Calculated properties

Task: estimate the HSEsol+SOC result for a (110) slab of OsRuP₄ (space group P2/m, No. 10) (5.0 Å slab).
Answer: calculated smallest direct gap 0.933 eV

Q: What does hybrid DFT (HSE06) give for Mg_Al in RuAl₂ (space group I4/mmm, No. 139) (sublattice concentration 1/18) (remark: doubtful: it includes the strain energy of another functional's geometry)?
A: The substitution energy is 1.25 eV.

Task: estimate the DFT (r2SCAN) result for neutral V_N (site 3 of 5) in Hf₃Nb₄C₂N₅ (space group Cm, No. 8) (42-atom host supercell).
Answer: density of states within about 0.4 eV of the Fermi level 0.324 states/eV per atom

Task: estimate the LDA (VWN) result for NiAu8 (space group I4/mmm).
Answer: density of states within about 0.2 eV of the Fermi level 0.380 states/eV per atom

Q: What does HISS give for Sc_In in PdIn (space group Pm3̄m, No. 221) (sublattice concentration 1/16)?
A: The density of states within about 0.4 eV of the Fermi level is 0.279 states/eV per atom.

Task: estimate the DFT (r2SCAN) result for In₅AlAs₆ (space group R3, No. 146).
Answer: lattice constant a 7.370 Å and lattice constant c 20.99 Å

Q: What does DFT (r2SCAN) give for a (101̄0) slab of La₂Pd₆Al (space group P3̄m1, No. 164) (5.0 Å slab)?
A: The work function is 3.61 eV.

Task: estimate the PET-OMat-S (machine-learned potential) result for Co_Ir (next to 4 Ir and 4 Ni) in La₂Ir₅Ni₅ (space group Pmmm, No. 47) (sublattice concentration 1/10).
Answer: substitution energy 0.59 eV

Task: estimate the DFT (r2SCAN) result for the (110) surface of MgSc3Ni2 (space group P4/mmm) (8.9 Å film).
Answer: density of states within about 0.2 eV of the Fermi level 0.712 states/eV per atom

Task: estimate the DFT (r2SCAN) result for a (001) slab of BaTiO₃ (space group C2/m, No. 12) (18.1 Å slab).
Answer: electron affinity 2.78 eV
As measured, BaTiO3 (phase not stated) has an electron affinity of 3.82 eV (conduction band minimum relative to vacuum).

Task: estimate the DFT (PBEsol) result for a (111) slab of Se (space group Pm3̄m, No. 221) (12.9 Å slab).
Answer: surface energy 0.44 J/m²
Measurements on Se (P3121) find a mean surface energy of 0.291 J/m² (sessile drop).

Task: estimate the hybrid DFT (HSE06) result for neutral V_B (site 1 of 4) in InB₄N₄P (space group R3m, No. 160) (40-atom host supercell).
Answer: density of states within about 0.4 eV of the Fermi level 0.117 states/eV per atom

Q: What does optPBE-vdW give for the (110) surface of V5Sb4 (space group I4/m) (6.9 Å film)?
A: The density of states within about 0.2 eV of the Fermi level is 0.679 states/eV per atom.

Q: What does DFT-LDA give for a (0001) slab of MgGa₂ (around 10 angstroms thick, outermost gallium swapped out for aluminum)?
A: The work function is 4.32 eV.

Q: What does PET-OMat-S (machine-learned potential) give for Ca₂Pd₂In₃ (space group C2/m, No. 12)?
A: The lowest optical phonon at the zone centre (negative if imaginary) is 63.29 cm⁻¹.

Q: What does DFT (PBEsol) give for In_Sn in SrSnF₆ (space group R3̄, No. 148) (sublattice concentration 1/4)?
A: The net spin moment of the cell is 1 μB and the largest spin moment on one atom is 0.144 μB.

Task: estimate the HISS result for a (100) slab of ordered CdS₀.₂Se₀.₈ (space group I4̄m2, No. 119) (6.4 Å slab).
Answer: calculated smallest direct gap 2.708 eV

Q: What does DFT (r2SCAN) give for a (100) slab of Sc₂ZrIn (t_film ≈ 13 Å, surface ∥ parent {110}_tet, Ti replacing the outermost Sc)?
A: The work function is 3.71 eV.

Task: estimate the HISS result for ReOCl₄ (space group I4, No. 79).
Answer: calculated widest gap near the Fermi level 2.502 eV, calculated gap between filled and empty levels 2.502 eV and largest spin moment on one atom 0.439 μB

Q: What does r2SCAN+rVV10 give for NaAuCo₂O₄ (space group C2/m, No. 12) (remark: doubtful: it includes the strain energy of another functional's geometry)?
A: The energy of mixing from AuCoO2 and NaCoO2 in the P63/mmc structure is 105.8 meV/atom.

Task: estimate the DFT (PBEsol) result for a (100) slab of Y₃Sc₇ (around 8 Å thick, {110} surface in the parent cubic setting, substitutional Zr on the outermost Sc sites).
Answer: mean distance to the nearest neighbour 3.144 Å, height between the outermost atoms 6.654 Å and distance from a replaced site to the nearest atom of the rest of the film 2.987 Å

Task: estimate the AM05 result for Mo_Mn (next to 4 Co and 4 Mn) in Mn₂CoSn (space group F4̄3m, No. 216) (sublattice concentration 1/16) (remark: doubtful: the cells may be in different spin or electronic states, so their differences needn't come from the stated change).
Answer: density of states within about 0.4 eV of the Fermi level 0.907 states/eV per atom, spin polarisation near the Fermi level 35.26 %, net spin moment of the cell 23.23 μB and largest spin moment on one atom 3.047 μB

Task: estimate the vdW-DF2 result for La₆IrTe₂ (space group P6̄2m, No. 189).
Answer: density of states within about 0.4 eV of the Fermi level 1.247 states/eV per atom

Task: estimate the r2SCAN+D3(BJ)+SOC result for a (111) slab of Mg₆Ga₂N (space group Fm3̄m, No. 225) (19.8 Å slab) (remark: doubtful: it includes the strain energy of another functional's geometry).
Answer: surface energy 0.95 J/m²